Mg$_4$O$_9$Sb$_2$ (P$\bar{3}$c1), Mg vacancy, Wyckoff position 4d (1/3, 2/3, 0.31) by r2SCAN with HSE06 band edges -> ZPL (e⁻ capture at q = -1) 2.52 eV, relaxation energy E$_{rel}$ (electron capture, initial charge -1) 1.19 eV, avg. phonon energy (e⁻ capture at q = -1) 62 meV, lower-bound estimate of the Huang–Rhys parameter S for electron trapping in charge state -1 19.3, classical electron capture barrier for charge state -1 0.37 eV, luminescence band maximum for radiative capture of an electron by the defect with charge -1 1.33 eV
Cu$_3$NbS$_2$Se$_2$ (Cmm2), Se vacancy by r2SCAN with HSE06 band edges -> ZPL (e⁻ capture at q = +1) 1.25 eV, relaxation energy E$_{rel}$ (electron capture, initial charge +1) 0.31 eV, avg. phonon energy (e⁻ capture at q = +1) 14 meV, lower-bound estimate of the Huang–Rhys parameter S for electron trapping in charge state +1 22.2, classical electron capture barrier for charge state +1 0.72 eV, luminescence band maximum for radiative capture of an electron by the defect with charge +1 0.94 eV
alpha-quartz-type gallium(III) arsenate (P3$_1$21), native As interstitial by r2SCAN with HSE06 band edges (remark: further charges may be stable) -> 0–0 transition energy for hole capture starting from charge state +2 2.79 eV, lattice reorganization energy λ (h⁺ capture, initial q = +2) 1.95 eV, avg. phonon energy (h⁺ capture at q = +2) 48 meV, Huang–Rhys factor S (lower bound, hole capture, q = +2) 40.6, classical activation energy for non-radiative capture of a hole by the defect with charge +2 0.09 eV
ceria (CeO2) (Fm-3m), interstitial Co by HSE (remark: further charges may be stable) -> ZPL (e⁻ capture at q = +3) 2.89 eV, relaxation energy E$_{rel}$ (electron capture, initial charge +3) 1.24 eV, avg. phonon energy (e⁻ capture at q = +3) 49 meV, lower-bound estimate of the Huang–Rhys parameter S for electron trapping in charge state +3 25.1, classical electron capture barrier for charge state +3 0.55 eV, luminescence band maximum for radiative capture of an electron by the defect with charge +3 1.65 eV
baddeleyite-type TiO2 (P21/c), F on O's site, site 4e at 0.44 0.18 0.65 by r2SCAN with HSE06 band edges (remark: further charges may be stable) -> 0–0 transition energy for hole capture starting from charge state 0 3.42 eV, lattice reorganization energy λ (h⁺ capture, initial q = 0) 0.42 eV, avg. phonon energy (h⁺ capture at q = 0) 83 meV, Huang–Rhys factor S (lower bound, hole capture, q = 0) 5.1, classical activation energy for non-radiative capture of a hole by the defect with charge 0 5.30 eV, vertical emission energy for radiative hole capture by the 0 state 3.00 eV
geikielite (MgTiO3) (R-3), Nb on Ti's site by r2SCAN with HSE06 band edges -> 0–0 transition energy for hole capture starting from charge state 0 4.36 eV, lattice reorganization energy λ (h⁺ capture, initial q = 0) 0.96 eV, avg. phonon energy (h⁺ capture at q = 0) 72 meV, Huang–Rhys factor S (lower bound, hole capture, q = 0) 13.3, classical activation energy for non-radiative capture of a hole by the defect with charge 0 3.01 eV, vertical emission energy for radiative hole capture by the 0 state 3.40 eV
aluminum tin oxide Al$_4$SnO$_7$ (Pmn2$_1$), native Sn interstitial by r2SCAN with HSE06 band edges (remark: further charges may be stable) -> ZPL (e⁻ capture at q = +2) 2.74 eV, relaxation energy E$_{rel}$ (electron capture, initial charge +2) 2.09 eV, avg. phonon energy (e⁻ capture at q = +2) 19 meV, lower-bound estimate of the Huang–Rhys parameter S for electron trapping in charge state +2 108.0, classical electron capture barrier for charge state +2 0.05 eV
rock-salt PbTe (Fm-3m), interstitial Te by r2SCAN+rVV10 with HSE06 band edges (remark: further charges may be stable) -> ZPL (e⁻ capture at q = +2) 0.93 eV, relaxation energy E$_{rel}$ (electron capture, initial charge +2) 0.74 eV